cubic copper (No. 225), interstitial H paired with W substituting for Cu, cell with 108 lattice sites, defect–defect distance 3.23 Å, 3 bridging host atoms, H 6-fold coordinated to Cu by r2SCAN meta-GGA -> minimum H-Cu distance 1.79 angstrom